Calculated properties

formula & space group & method & remark & hole mass (harmonic mean over directions) [m_e] \\
\hline
Cs$_{2}$PtF$_{6}$ & No. 164 & DFT-PBEsol & doubtful & 7.258 \\